Simulation summary

With HSE06 hybrid DFT, we obtain for Cs2RaP2O6 (R-3m) a calculated smallest direct band-gap energy E_g,dir of 6.24 eV, a calculated SOC-corrected band gap of 5.75 eV and a calculated lowest direct bandgap including spin-orbit interaction of 6.24 eV. Calculations on Sr2ZnMnO2S2 (P3m1, trigonal) with HSE06 hybrid DFT yield a calculated smallest direct band-gap energy E_g,dir of 3.30 eV.